Computed values

compound  space group  functional  result
K5AgI4  I4/mmm  r2SCAN+rVV10  energy separation between the two highest valence bands 2.13 eV
antiferroelectric Pb$_{2}$MgWO$_{6}$  -  r²SCAN  K/G 1.68; P-wave velocity V$_{P}$ 4.39 km s⁻¹; S-wave velocity V$_{S}$ 2.53 km s⁻¹; average sound velocity 2.81 km s⁻¹; Θ$_{D}$ 355 K; minimum phonon thermal conductivity 0.95 W/m-K